Within HSE06-D3(BJ)//r2SCAN+rVV10, the reaction O-H* + SiMe3(OMe) + NH3 → O-SiMe3* + MeOH + NH3 (first ligand exchange) on low-cristobalite SiO2(101) with 4.9 single silanol groups per square nanometre (1.63 nm² surface cell) (remark: not checked against measurements) is found to have an adsorption energy of both molecules together, before reaction, negative if bound of -1.57 eV, a reaction energy ΔE, separated reactants → separated products of -0.46 eV, a reaction energy for the lowest-energy site found, between separated reactants and separated products of -0.59 eV, an energy of reaction from isolated reactants to adsorbed products, before any product desorbs of -1.49 eV and an E_des (both gaseous products together) of 1.02 eV.

Within rev-vdW-DF2//r2SCAN+rVV10, the etch step (*Si)3SiF + HF(g) + H2O(g) → (*Si)2SiF2 + *SiH + H2O(g) (HF breaking the Si-Si back bond, with H2O as the proton's relay) on Si(111) with one H bonded to every outermost Si atom (1.15 nm² surface cell) (remark: not checked against measurements) is found to have a total binding energy of the two co-adsorbed molecules before reaction (negative if bound) of -0.76 eV.

The etch step (*Ge)(*GeH)(*Si)SiF + HF(g) + H2O(g) → (*GeH)(*Si)SiF2 + *GeH + H2O(g) (HF breaking the Si-Ge back bond, with H2O as the proton's relay) on (100) surface of Si0.5Ge0.5 in the 2×1 reconstruction with one H at each end of every dimer (silicon atom with starting bonds of 1.61 Å to fluorine, 2.36 Å to silicon and 2.39 and 2.46 Å to germanium, losing the 2.39 Å bond, 1.22 nm² simulation cell) was studied in rev-vdW-DF2//r2SCAN+rVV10 (remark: not checked against measurements; one random arrangement of the alloy), where its total binding energy of the two coadsorbed reactants relative to the free molecules and surface (negative if bound) equals -0.84 eV, its overall reaction energy (isolated reactants to isolated products) equals -0.54 eV, its ΔE_rxn from isolated reactants to adsorbed products (before desorption) equals -0.86 eV and its energy required to desorb the volatile reaction product equals 0.32 eV.

The etch step (*Ge)2(*GeH)GeH + HF(g) + HF(g) → (*Ge)2(*GeH)GeF + HF(g) + H2(g) (HF replacing H, with a second HF as the proton's relay) on dimerized Ge(100)-(2×1) with one terminal Ge-H bond per dimer atom (1.28 nm² surface cell) was studied in r2SCAN+rVV10 (remark: not checked against measurements), where its total binding energy of the two coadsorbed reactants relative to the free molecules and surface (negative if bound) equals -0.62 eV, its overall reaction energy (isolated reactants to isolated products) equals -0.37 eV, its ΔE_rxn from isolated reactants to adsorbed products (before desorption) equals -0.99 eV and its E_des (both gaseous products together) equals 0.61 eV.

The etch step (*N)3SiF + HF(g) + NH3(g) → (*N)2SiF2 + *NH + NH3(g) (HF breaking the Si-N back bond, with NH3 as the proton's relay) on NH2/NH-terminated a-Si3N4 (4.3 NH2 nm⁻², 4.3 NH nm⁻²) (Si center, neighbors before reaction F (1.61 Å), N (1.74 Å), N (1.74 Å) and N (1.75 Å), scission of the 1.74 Å bond, 1.16 nm² cell) was studied in RPBE//r2SCAN+rVV10 (remark: not checked against measurements; one patch of a glass that a learned potential made; one site of one small amorphous model; the surface is metastable, as it has a lower form), where its total binding energy of the two coadsorbed reactants relative to the free molecules and surface (negative if bound) equals -0.61 eV.

The etch step *Hf + *OH + HF(g) + NH3(g) → *Hf-F + H2O(g) + NH3(g) (HF turning OH into H2O, with NH3 as the proton's relay) on hydroxylated monoclinic HfO2(-111), with 2.3 terminal OH, 2.3 bridging OH and 2.3 H2O per nm² (1.31 nm² cell) was studied in RPBE//r2SCAN+rVV10 (remark: not checked against measurements), where its total binding energy of the two co-adsorbed molecules before reaction (negative if bound) equals -1.05 eV, its overall reaction energy, separated reactants to separated products equals -0.44 eV and its minimum ΔE_rxn over the sites sampled (separated reactants → separated products) equals -0.57 eV.